Computed values

the gas-phase abstraction IrH(CO)4 + NH2 → Ir(CO)4 + NH3; PW6B95-D3(BJ)//ωB97X-D3(BJ) (remark: the same calculation in ωB97M-V missed its lab check on transition metals' reaction enthalpies; strong spin-orbit coupling is left out); enthalpy of reaction at 298 K: -150.7 kJ mol⁻¹